Task: estimate the HSE06 (on a learned potential's structures, which DFT didn't relax again where its forces were small, with any size correction from that potential's own relaxations, and in HSE06's lattice) result for AgZnF3 [Pnma] (ion: F, by: vacancy, directions: 3).
Answer: F vacancy migration barrier for 3D diffusion (HSE06) 0.28 eV

Q: What does HSE06 (on a learned potential's structures, which DFT didn't relax again where its forces were small, with any size correction from that potential's own relaxations, and in HSE06's lattice) give for PbCoMnF6 [R3] (ion: F, by: vacancy, directions: 3)?
A: The F vacancy migration barrier for 3D diffusion (HSE06) is 0.31 eV.